formula & symmetry & case & method & remark & ionization potential (IP) [eV] \\
\hline
Ag2CdSnS4(103) surface & I-42m, tetragonal & top layer Ag, then S, from the bulk band edges & HSE & - & 6.2 \\
Ag5(PO4)Te(100) surface & P4/nmm, tetragonal & top layer 2 Ag, then O, from the bulk band edges & r²SCAN & - & 4.9 \\
Cs4PbO3 & P21 & (001) surface, ending in Cs over 2 Cs, from the bulk band edges & r2SCAN+rVV10 & The ionisation energy lies outside the usual range, so it may be wrong & 1.7 \\
GaAl3O6(0001) surface & R-3, rhombohedral & top layer Al, then 3 O, Al and Al, from the bulk band edges & HSE & - & 7.9 \\
Sr2Zn2As3 & C2/m & (001) surface, ending in Sr over As, from the bulk band edges & HSE & - & 3.3 \\
In2GeTe & I-42d & (110) surface, ending in In over GeTe, from the bulk band edges & HSE & - & 4.9 \\
SrV3O7(101) surface & Pmmn, orthorhombic & top layer O (out of VO), then 2 O, Sr, V (out of VO) and 2 O, from the bulk band edges & HSE & - & 6.5 \\
Cu2Al2Se3S(110) surface & C2, monoclinic & top layer Cu, then Se, from the bulk band edges & r²SCAN & - & 5.2 \\
Ni3Mo2O8(TeO3) & C2/m & (110) surface, ending in O over Ni, O (out of MoO2), MoO (out of MoO2), O and O, from the bulk band edges & r2SCAN+U & - & 6.7 \\
BiOS(112) surface & I4/mmm, tetragonal & top layer Bi, then S, from the bulk band edges & r2SCAN+rVV10 & - & 4.6 \\
Sr6Y2Al4O15(100) surface & C2, monoclinic & top layer O, then O and SrYO, from the bulk band edges & HSE & - & 6.8 \\
Au2InAlTe4 & I-4 & (102) surface, ending in Te over Au2InAlTe3, from the bulk band edges & HSE & - & 5.2 \\
K2NaInSb2(130) surface & Cmce, orthorhombic & top layer K, then Sb, K, NaIn, Sb, K and Sb, from the bulk band edges & r2SCAN+rVV10 & - & 2.9 \\
Ba2GeSb4S10(001) surface & P42/mbc, tetragonal & top layer 2 S, then Sb4S2, from the bulk band edges & r2SCAN+rVV10 & - & 5.8 \\
MnHfO3(0001) surface & R-3, rhombohedral & top layer Mn, then 3 O, from the bulk band edges & HSE & - & 5.5 \\
KMo2O2Cl7(010) surface & C2/c, monoclinic & top layer KCl3, then 2 Cl and O2Cl2, from the bulk band edges & r2SCAN+U+rVV10 & - & 7.0 \\
Li3PS4 & Pmn21 & (110) surface, ending in Li over S, Li and S, from the bulk band edges & r²SCAN & - & 6.0 \\
FeAl2 & Fddd & (010) surface, ending in Al over Fe, from the bulk band edges & HSE & - & 4.9 \\
Mg2Mn(PO4)2(13-1) surface & P21/c, monoclinic & top layer O, then O, O and O, from the bulk band edges & HSE & - & 7.2 \\
Sr2CaSnTe4(10-1) surface & P2/m, monoclinic & top layer SrCaTe2, then SrSnTe2, from the bulk band edges & HSE & - & 4.4 \\
C15H16AgN3O3S(010) surface & P-1, triclinic & top layer H (out of 3 H), then H, half a plane of C, C, 2 H, H, C, 2 H (out of 3 H) and C, from the bulk band edges & HSE & - & 4.8 \\
La2CrN4 & Pnma & (101) surface, ending in 2 N over La, from the bulk band edges & r²SCAN & - & 4.0 \\
MgGaMoO4(110) surface & Imma, orthorhombic & top layer half a plane of Ga, then MgMoO4, from the bulk band edges & HSE & - & 5.3 \\
clinopyroxene CaFeGe2O6(010) surface & - & top layer 2 O, then Ca, from the bulk band edges & r2SCAN+U & - & 5.1 \\